Computed values

Calculations on Mn<sub>3</sub>FeB<sub>2</sub>C<sub>2</sub> (Pm) with r²SCAN yield a magnetization M of 1.43 μB per atom.
Calculations on the Mg<sub>Mn</sub> defect in Cs<sub>2</sub>MnF<sub>5</sub> (P4/mmm) (1 in every 4 substituted) with PBEsol (remark: not the ground state) yield an energy of substitution of -2.95 eV.